HSE06 ΔSCF on r2SCAN+rVV10 geometries gives a surface C atom (bonded to 3 H, and to C of the adsorbate; 1.2 Å below the adsorbate-free surface's top heavy atom) beside reacted CF3COOH (turned into C3H4F3O2 (with CH3 from the slab, on Si)) on α-cristobalite SiO2(101) with OSiMe3 and OH coverages of 2.4 and 2.4 nm⁻² (coverage 0.61 × 10¹⁴ cm⁻²) (remark: its lab check passed, but had no case like this; one of several forms of this termination; other products may be lower) a BE(C 1s) relative to E_vac of the surface prior to adsorption (single-line experimental calibration) of 289.65 eV.
PBEsol ΔSCF on r2SCAN+rVV10 geometries predicts that a C atom (in C2H6Al; bonded to 3 H and Al) of reacted AlMe3 (split into C2H6Al (on Al and O) and CH3 (on Al)) on bare amorphous Al2O3 (coverage 0.90 per nm²) (remark: its lab check passed, but had no case like this; one small patch, and a learned potential made the glass; other products may be lower) has a BE(C 1s) relative to E_vac of the surface prior to adsorption (single-line experimental calibration) of 289.83 eV.
r2SCAN ΔSCF on r2SCAN+rVV10 geometries predicts that a C atom (in C5H5Mg; bonded to H, 2 C and Mg; one of 5 alike) of the adsorbed product of the step Si-H* + MgCp2 → Si-Mg(C5H5)* + CpH on H-covered Si(100)-p(2×1) with all dimers doubly occupied (one H per dimer Si) (coverage 0.85 × 10¹⁴ cm⁻²) (remark: its lab check passed, but had no case like this; the product may have lower forms) has a BE(C 1s) relative to E_vac of the surface prior to adsorption (single-line experimental calibration) of 289.54 eV.
PBEsol ΔSCF on r2SCAN+rVV10 geometries gives a C atom (bonded to 3 H and C; one of 2 alike) of intact adsorbed SiMe3(NEt2) on adsorbate-free Mo(110) (coverage 0.89 × 10¹⁴ cm⁻²) (remark: its lab check passed, but had no case like this; the hole is probably overscreened in this small cell; a charge-transfer final state, so the main line may lie higher) a C 1s core-electron binding energy (CEBE) from EF on a scale anchored to one measured line of 285.47 eV.
r2SCAN ΔSCF on r2SCAN+rVV10 geometries predicts that a C atom (bonded to 2 F and C) of intact adsorbed hexafluorobutadiene on monoclinic HfO2(-111) hydroxylated to 2.3 bridged and 2.3 terminal OH groups/nm² (coverage 0.76 × 10¹⁴ cm⁻²) (remark: its lab check passed, but had no case like this; a bond of the surface opens) has a BE(C 1s) relative to E_vac of the surface prior to adsorption (single-line experimental calibration) of 294.48 eV.
r2SCAN ΔSCF on r2SCAN+rVV10 geometries predicts that a C atom (in CH3; bonded to 3 H, and to 3 Ru of the surface) of the adsorbed product of the step GaMe3 → GaMe2* + Me* on adsorbate-free Ru(0001) (coverage 0.99 × 10¹⁴ cm⁻²) (remark: its lab check passed, but had no case like this; the product may have lower forms) has a C 1s core-electron binding energy (CEBE) from EF on a scale anchored to one measured line of 284.12 eV.
r2SCAN ΔSCF on r2SCAN+rVV10 geometries predicts that a C atom (bonded to 2 H, O and C) of intact adsorbed EtOH on clean NiSi(010) surface (indexed in Pnma with b as the shortest axis) (coverage 0.89 × 10¹⁴ cm⁻²) (remark: its lab check passed, but had no case like this; the thin slab distorts; the surface is metastable, as it has a lower form) has a C 1s core-electron binding energy (CEBE) from EF on a scale anchored to one measured line of 287.08 eV.
r2SCAN ΔSCF on r2SCAN+rVV10 geometries predicts that a C atom (bonded to 3 H and Ga, and to Ti of the surface; one of 2 alike) of intact adsorbed GaMe3 on pristine C54 TiSi2(001) (coverage 0.64 × 10¹⁴ cm⁻²) (remark: its lab check passed, but had no case like this; the thin slab distorts; the surface is metastable, as it has a lower form; at best metastable, as a reacted form is lower) has a C 1s core-electron binding energy (CEBE) from EF on a scale anchored to one measured line of 284.00 eV.